Simulation summary

| Formula | Symmetry | Functional | Remark | Mixing enthalpy with respect to P6/mmm MnB2 and P6/mmm WB2 [meV atom⁻¹] |
|---|---|---|---|---|
| MnWB4 | Immm | MACE-MPA-0 (machine-learned potential) | doubtful: the cell and its end members may not have kept one structure | -23.11 |